DFT results

clean (0001) surface of ruthenium, reaction Hf(NEtMe)4 → Hf(NEtMe)3* + NEtMe* (Hf(NEtMe)4 = tetrakis(ethylmethylamido)hafnium) at a full inhibitor layer of bis(dimethylamino)dimethylsilane (bound by SiMe2(NMe2)2 → SiC6H17N2* + ½ H2; 1.9 per nm²), 1.57 nm² cell; r²SCAN+rVV10 (remark: an unconfirmed saddle; the inhibitors move aside, over an unknown barrier); Bader charge on the reacting Ru atom in the transition state 0.12 e; Bader charge on the reacting Hf atom in the transition state 2.34 e; Bader charge on the reacting N atom in the transition state -1.10 e